Formula & Symmetry & Case & Method & Result \\
\hline
MoTa2VO8 & Cm & (001) plane strained biaxially by +0.5% & revPBE & N(E) within ~0.4 eV of EF 0.294 states/eV per atom; spin polarization ratio near the Fermi energy -5.82 %; highest spin moment of any atom 2.005 μ_B \\
In4AlP5 & Imm2 & at 6 GPa & AM05 & effective mass of electrons 0.11 mₑ \\